Calculated properties

At the r²SCAN level, an unsupported (110) film with a thickness of 1.13 nm, made of cubic CoSi2 (No. 225) (6 atomic layers thick, top surface covered by an ordered chlorine overlayer at 5 atoms nm⁻²) shows a height of Cl above the film's highest atom of 1.78 Å, a shortest distance from adsorbed Cl to Si of 2.18 Å and a shortest distance from adsorbed Cl to Co of 2.39 Å.